Calculated properties

Q: What does r²SCAN give for an O atom (bonded to 1 In, 1 Ga and 1 Zn; 3.42 Å from the defect) at an O vacancy holding one H (charge -1; as H on metal; the missing O was bonded to 2 Ga and 1 Zn; nearest metals Ga at 1.5 Å, Ga at 1.7 Å, Zn at 2.3 Å, Ga at 3.2 Å and Ga at 3.3 Å) in amorphous oxide with a metal composition of In:Ga:Zn = 1:3:2 (remark: such values missed their lab check; a learned potential made the glass; metals trap two of the electrons, and in HSE06 such forms are almost never as stable as charge +1; the sign means little, as η is near 1)?
A: The ¹⁷O QCC (C_Q) is 4.80 MHz and the asymmetry parameter of the nuclear quadrupole interaction is 0.94.

Q: What does RPBE//rev-vdW-DF2 give for the reaction Cu(P(CH3)3)Cp(g) + 2 AlH3(N(CH3)3)(g) → CuAl(s) + AlCp(g) + 2 N(CH3)3(g) + P(CH3)3(g) + 3 H2(g) (remark: this method missed its lab check, putting depositions too far uphill)?
A: The reaction energy from total electronic energies is -0.48 eV, the Gibbs free energy of reaction at 200 °C and 1 bar partial pressure of each gas is -2.97 eV, the Gibbs free energy of reaction at 300 °C and 1 bar partial pressure of each gas is -3.45 eV and the Gibbs free energy of reaction at 400 °C and 1 bar partial pressure of each gas is -3.92 eV.

Task: estimate the rev-vdW-DF2 result for cyclo[C(O)CCH2CHCHCCHCH]_ads → cyclo[C(O)CCHCHCHCCHCH]_ads + H_ads at the rhodium (100) surface.
Answer: d_TS(C-H), breaking bond 1.59 Å, magnitude of the imaginary frequency at the transition state in the rigid-slab approximation 747 cm-1, Bader charge on the adsorbate in the transition state (net) -0.78 e and ZPE(TS) − ZPE(reactant state) -0.19 eV

Q: What does rev-vdW-DF2 give for Co(tmeda) adsorbed on Al/Co-terminated CoAl(110) precovered with 5.5 AlCl per nm² (0.91 nm² cell, tmeda: tetramethylethylenediamine) (remark: this method missed its lab check on clean surfaces; an adsorbed state may be short-lived)?
A: The ΔE_form (ref. Co(s), CH4(g), NH3(g), H2(g)) is 5.22 eV.

Task: estimate the GGA-PBEsol result for the band of the torsion of OH bonded to Si (one mode per cell) at the reacting site before the step O-HfCl3* + MeNH2 → O-HfCl2(NHMe)* + HCl (earlier: HfCl4 binds at O-H and loses Cl as HCl) on α-cristobalite SiO2(101) surface with 4.9 single silanol groups per nm² (cell covering 1.6 square nanometres) (remark: such values missed their lab check in r2SCAN+rVV10).
Answer: harmonic frequency 529 cm-1

Q: What does r2SCAN+rVV10 give for a 5-atom Sb cluster on bare β-Si3N4(0001) (lowest form found, unreacted with the surface) (remark: this method missed its lab check; the surface is metastable, as it has a lower form)?
A: The average adatom–adatom binding energy per atom of the cluster, isolated-adatom reference (positive = attractive) is 0.61 eV, the E_detach (one atom to an isolated adatom) is -0.56 eV and the mean adsorption energy per atom relative to free atoms (positive = exothermic) is 3.68 eV.

Q: What does r2SCAN on HSE06 geometries give for the Ti_Si–Mg_Si center in 4H-SiC (4H polytype, charge -1, spin 1/2, on the quasi-cubic site of Si and the quasi-cubic site of Si, about C1 symmetry, nucleus: Si with 4 C at 1.85 to 1.89 Å, 1.85 Å from the atom with the most spin, mean of 2 alike)?
A: The spin density integrated over the atom's Voronoi cell is 0.002 electrons.

Q: What does ωB97M-V/SMD//B3LYP-D4 with 12 explicit outer waters and a learned potential's vibrations give for the aqueous conversion of [WO(H3SiO4)(OH)2(H2O)2] (octahedral, doublet, ligand bound by 1 O, protonated at O ×3) to [WO(H3SiO4)(OH)2(H2O)] (square pyramidal, doublet, ligand bound by 1 O, protonated at O ×3) (balanced by liquid water; ligand, in any protonation state: silicate) (remark: not checked against measurements; unsure by about 10 kJ/mol)?
A: The standard Gibbs free energy change at 25 °C is 20.0 kJ mol⁻¹.

Q: What does HSE give for the Li_i–Ca_Ga center in beta-Ga2O3 (charge +1, spin 1/2, on the Ga site with 6 O at a mean 2.00 Å, about C1 symmetry, nucleus: Li with 4 O at 1.74 to 2.26 Å and 3 Ga at 2.34 to 2.54 Å, part of the defect, 5.21 Å from the atom with the most spin)?
A: The smallest-magnitude principal value of the ⁷Li hyperfine tensor is -0.19 MHz, the ⁷Li A-tensor eigenvalue with the second-largest absolute value is -0.20 MHz and the ⁷Li A-tensor eigenvalue with the largest absolute value is 0.38 MHz.

Q: What does r2SCAN+rVV10 give for the reaction Si-O + H2S → Si-SH + H-O of one molecule with one Si-O bond in organosilicate glass (SiCOH) with CH2 as a quarter of its bridges (modelled as Si32C16O48H32) (at one 1.63 Å bond picked as typical, with the attacked Si bonded to 4 O, and the leaving O to 2 Si at an angle of 144° to the bond, before the molecule comes) (remark: the glass is a bond-switching model)?
A: The atoms-in-molecules (AIM) charge on the Si undergoing attack is 3.28 e and the net Bader charge on the departing O is -1.64 e.

Task: estimate the HSE06 ΔSCF on r2SCAN+rVV10 geometries result for a Cl atom (bonded to Mo, and to La of the surface) of intact adsorbed MoO2Cl2 on clean (0001) surface of hexagonal La2O3 (surface coverage 0.83 nm⁻²) (remark: not checked against measurements; a little less sure, as it converged slowly).
Answer: Cl 2p3/2 core-level shift (CLS) from the line of Cl bound to Mo in gas-phase MoO2Cl2 -3.29 eV

Task: estimate the HSE06 on r2SCAN geometries result for a Ga atom (bonded to 5 O; 2.44 Å from the defect) at interstitial H (charge +1; as a hydroxyl; nearest metals Zn at 2.3 Å, Ga at 2.4 Å, Zn at 2.8 Å, Ga at 3.0 Å and Ga at 3.1 Å) in amorphous gallium zinc oxide with an atomic Ga:Zn ratio of 2:1 (remark: such values missed their lab check; a learned potential made the glass).
Answer: ⁷¹Ga quadrupolar coupling constant C_Q -11.4 MHz

Task: estimate the HSE result for the N_i–P_N center in wurtzite GaN (P6_3mc, No. 186) (charge 0, spin 1/2, about Cs symmetry, nucleus: Ga with 3 N at 1.92 to 1.93 Å and 1 P at 2.17 Å, 2.17 Å from the atom with the most spin) (remark: the isotropic part lacks core polarization).
Answer: ⁶⁹Ga isotropic hyperfine coupling -60.8 MHz and axial hyperfine coupling constant b of ⁶⁹Ga (with A∥ = a + 2b) -3.95 MHz

Q: What does GGA-PBEsol give for Co diffusion along the (10-12)[1-210] symmetric tilt grain boundary in hcp Ru (remark: the same calculation in r2SCAN missed its lab check)?
A: The energy of substitutional Co relative to the lowest-energy Co configuration there is 0.00 eV, the energy of the Co–vacancy complex on Ru sites above the most stable Co configuration there is 1.63 eV and the relative energy of the Co interstitial or interstitialcy, referenced to the most stable Co state there is 3.31 eV.

Task: estimate the one-shot HSE06 on r2SCAN+rVV10 orbitals and geometries result for a free-standing (110) film of 8 cation layers cut from monoclinic (P21/c) Hf0.5Zr0.5O2 (Hf and Zr in alternate planes, with 3 HF taken up on each face per 38 Å² cell) (remark: not checked against measurements; sensitive to the arrangement of H; the k-mesh can miss a band edge).
Answer: EA (bulk band edge, higher-vacuum-level surface) 3.30 eV and bulk-referenced electron affinity (lower-vacuum-level side) 3.18 eV

Q: What does optB88-vdW//rev-vdW-DF2 give for the reaction CH2N* → CH2* + N* on Ni/Si-terminated NiSi(010) (axes b < a < c) (remark: not checked against measurements)?
A: The energy of reaction with all species adsorbed separately is -0.92 eV.

Task: estimate the r²SCAN result for an O atom (bonded to 3 Ga; 3.36 Å from the defect) at interstitial H (charge -1; as a hydroxyl; nearest metals Ga at 2.4 Å, Ga at 2.5 Å, Ga at 2.7 Å, Ga at 2.8 Å and In at 3.2 Å) in amorphous In-Ga oxide (In:Ga = 1:2) (remark: not checked against measurements; a learned potential made the glass; it may ionize in a larger cell; metals trap two of the electrons, and in HSE06 such forms are almost never as stable as charge +1; without the cell's charged background, about 0.2 eV higher per unit of positive charge; with the core hole its sign may differ).
Answer: initial-state contribution to the O 1s binding energy shift from the average over O atoms in the defect-free film -0.03 eV and initial-state oxygen 1s core-electron binding energy minus that of the same atom without the defect -0.25 eV

Q: What does rev-vdW-DF2 give for the reaction Zr(N(CH3)2)3* → Zr(N(CH3)2)2* + N(CH3)2* on Al-terminated D023-ZrAl3(110)?
A: The d_TS(Zr-N), breaking bond is 3.39 Å, the magnitude of the imaginary frequency at the transition state in the rigid-slab approximation is 38 cm-1 and the ZPE(TS) − ZPE(reactant state) is -0.02 eV.

Task: estimate the ωB97M-V/C-PCM//B3LYP-D4 with no outer waters result for the aqueous-phase reaction [TiO(H2O)5]²⁺ + C3H6O3 → [Ti(C3H5O3)(OH)(H2O)3]²⁺ + 2 H2O (ligand, in any protonation state: L-lactate) (remark: not checked against measurements, and ωB97M-V/SMD's mean absolute error on binding constants is 9.3 log units).
Answer: log10 equilibrium constant (25 °C) 1.1

Task: estimate the r²SCAN result for an O atom (bonded to 2 In, 1 Ga and 1 Zn; 2.46 Å from the defect) at an O vacancy with one H 3.0 Å away (charge -1; as H on metal; the missing O was bonded to 1 Ga and 2 Zn; the metals nearest to the vacant site are Ga at 1.6 Å, Zn at 1.7 Å, Zn at 2.0 Å, Zn at 3.0 Å and Zn at 3.2 Å) in amorphous oxide with a metal composition of In:Ga:Zn = 5:1:3 (remark: such values missed their lab check; a learned potential made the glass; it may ionize in a larger cell; metals trap two of the electrons, and in HSE06 such forms are almost never as stable as charge +1; the sign means little, as η is near 1).
Answer: ¹⁷O QCC (C_Q) -2.41 MHz and asymmetry parameter of the nuclear quadrupole interaction 0.97

Q: What does HSE06 + one-dimensional multiphonon theory give for As on Al's site in wurtzite AlN (P63mc) (net spin 1 μB at charge -1 and 0 μB at charge -2) (remark: one charge is never the lowest (negative U); such values missed their lab check badly, and real capture can be far faster)?
A: The direct multiphonon electron capture cross-section at 300 K, charge state -1 is 6e-18 cm², the direct multiphonon electron capture cross-section at 150 K, charge state -1 is 1.5e-18 cm², the direct multiphonon electron capture cross-section at 450 K, charge state -1 is 1e-17 cm², the direct multiphonon electron capture coefficient at 300 K for the defect in charge state -1 is 1.3e-10 cm³/s and the activation energy of the electron capture cross-section near 300 K, charge state -1 is 0.04 eV.

Task: estimate the HSE06-D3(BJ)//r2SCAN+rVV10 result for the reaction B2H6(g) → BH3* + BH3(g) (dissociative adsorption) at the two atoms of one dimer (bare Si and bare Si) on H-precovered Si(001)-(2×1), reaction site excepted, with one Ga atom in the subsurface directly under the site (cell cross-section 2.36 nm² parallel to the surface) (remark: r2SCAN+rVV10 missed its lab check on barriers; a lower path may exist; no saddle was found; the path ends above the lowest product, and the step's own rise may be far lower).
Answer: ΔE‡_overall, largest rise from any state to a subsequent one, desorption step included 1.66 eV

Q: What does PBEsol ΔSCF on r2SCAN+rVV10 geometries give for a C atom (bonded to H, 2 C and Pt, and to Al of the surface) of intact adsorbed Pt(MeCp)Me3 on amorphous Al2O3 with a surface fluorine density of 7.2 nm⁻² (surface coverage 0.90 nm⁻²) (remark: not checked against measurements; one small patch, and a learned potential made the glass; the surface is metastable, as it has a lower form)?
A: The core-level C 1s binding-energy shift (relative to C bonded to H, 2 C and Pt in gaseous Pt(MeCp)Me3, 1.43, 1.43 and 2.33 Å from its heavy neighbours) is 0.75 eV.

Q: What does r²SCAN give for R3m-phase InGaZnO4 doped on the Zn site at Ti/(Ti + Zn) = 25 at.% (3.1×10²¹ Ti atoms/cm³) (crystalline, separate Ga and Zn layers, periodic dopants (q = 0, site sym. m), undoped r2SCAN cell, w/o SOC) (remark: the same calculation in HSE06 missed its lab check; another form is close in energy, and other methods may prefer it)?
A: The c-axis optical effective mass of the undoped host at the same electron density in the rigid-band approximation is 1.01 m_e and the Drude effective mass transverse to the c axis of the dopant-free host with the same number of electrons in rigid bands is 0.561 m_e.